Calculated properties

Within r²SCAN+rVV10, Ba2CaH6 (Cmce, #64) is found to have a net magnetic moment μ of 0.00 Bohr magnetons per atom.

Within r²SCAN+rVV10, Zn3Sn2Ge5P6 (I-43m, #217) is found to have a calculated density of 4.68 g/cm3, a formation energy with respect to competing phases of 16 meV atom⁻¹ and an E_coh per atom of 3.54 eV/atom.

The (001) face of W2Zn (Cmme, #67) was studied in r²SCAN (remark: on (001), next to Zn), where its dissociative adsorption barrier of gas-phase H2 (r2SCAN) equals 1.32 eV, its energy of the H2 dissociation transition state with the r2SCAN functional equals 1.32 eV and its dissociative chemisorption energy of H2 with fragments on neighbouring sites at the r²SCAN level equals 0.20 eV.

TiWN2 (Pnma, #62) was studied in r²SCAN, where its heat of formation equals -1.11 eV/atom.

Within r²SCAN, Sn2Te2Se (R-3m, #166) is found to have a heat of formation of -0.27 eV/atom.

dolomite-type BaSn(BO3)2 was studied in r²SCAN, where its calculated density equals 4.80 g/cm3, its formation energy with respect to competing phases equals -17 meV atom⁻¹ and its E_coh per atom equals 6.08 eV/atom.

Within r²SCAN, pyrochlore Lu2V2O7 is found to have a calculated density of 7.72 g/cm3, a formation energy with respect to competing phases of 45 meV atom⁻¹ and an E_coh per atom of 6.66 eV/atom.

BaY2S4 (Pnma, #62) was studied in r²SCAN+rVV10, where its shear modulus of elasticity equals 35 GPa and its modulus of elasticity equals 90 GPa.

Within r²SCAN+rVV10, Na3Li(C2O4)2 (P1, #1) is found to have an ε_STH − ε_VBM of 3.38 eV and a self-trapping energy E_ST of a hole of 1.33 eV.

The (110) surface of Pr2PdSn6 (Cmmm) was studied in r²SCAN, where its specific surface energy equals 0.82 J/m².

Within r²SCAN+rVV10, Rb4Lu2MgHfO8 (Pmma) is found to have a heat of formation of -2.87 eV/atom.

Hg8AlSbSi2Te16 (P-4) was studied in r²SCAN+rVV10, where its shear modulus of elasticity equals 16 GPa and its modulus of elasticity equals 40 GPa.

The (10-1) surface of Ta2TeSe2 (P21/m) was studied in r²SCAN, where its work function φ equals 4.49 eV.

The (201) face of Zr5Pt2In4 (Pnnm, #58) was studied in r²SCAN, where its specific surface energy equals 1.49 J/m².

Ba3ZnO (Pnma) was studied in r²SCAN, where its max. atomic moment equals 0.23 μ_B, its net magnetization equals 0.00 T, its magnitude of the spin polarization at the Fermi level equals 0.00 % and its energy by which FM order is favored over the best competing order equals -38 meV per magnetic atom.

Within r²SCAN+rVV10, GaSb2 (R3m, #160) is found to have a calculated density of 5.90 g/cm3, a formation energy with respect to competing phases of 77 meV atom⁻¹ and an E_coh per atom of 2.94 eV/atom.

Within r²SCAN, the (110) surface of CuZn2GaS4 (I-42m) is found to have a specific surface energy of 0.56 J/m².

CaSnSe2 (R-3m, #166) was studied in r²SCAN+rVV10, where its shear modulus of elasticity equals 32 GPa and its modulus of elasticity equals 79 GPa.

Within r²SCAN+rVV10, CsYIr4Ge4 (P4/mmm, #123) is found to have an average surface energy γ_avg of the Wulff particle of 0.91 J/m², a percentage of total facet area from the dominant form in the equilibrium morphology of 52 %, a flatness of the equilibrium crystal shape of 2.61, an elongation of the equilibrium morphology of 1, a sphericity of the equilibrium crystal shape of 0.80 and a formation energy of a 5 nm nanoparticle of -0.388 eV/atom.

La4FeGa3O12 (P-1, #2) was studied in r²SCAN, where its net magnetic moment μ equals 0.00 Bohr magnetons per atom.

The (11-20) face of Ti2CoAl3 (P6_3/mmc, #194) was studied in r²SCAN, where its specific surface energy equals 1.93 J/m².

Within r²SCAN+U, Sr17Ti14O45 (Amm2, #38) is found to have a net magnetic moment μ of 0.00 Bohr magnetons per atom.

Within HSE06, K2NaTlSn2O6 (Cm, #8) is found to have a calculated lowest direct bandgap of 3.50 eV and a calculated fundamental gap including spin–orbit effects of 3.42 eV.

Within r²SCAN, the (110) face of β-Mn-type Mo3Al2C is found to have a specific surface energy of 2.23 J/m².